Simulation summary

Ca4CI4 (I4/mmm) by DFT-PBEsol => heat of formation -1.08 eV/atom
IrPt2TiSi4 (Pm) by MACE-MPA-0 (machine-learned potential) => heat of formation -0.64 eV/atom
Sn2PbMgO6 (R3) by DFT (LDA) => heat of formation -1.88 eV/atom
PbBa (Cmcm) by TPSS (remark: doubtful: it includes the strain energy of another functional's geometry) => heat of formation -0.58 eV/atom; vs lab value: formation enthalpy -150 kJ/mol